{"formula": "gaseous Fe(thd)3", "case": "thd: 2,2,6,6-tetramethyl-3,5-heptanedionato", "xc": "ωB97M-V//PBE0-D3(BJ)", "remark": "a ground state's spin is unsure", "ground-state spin multiplicity": 6}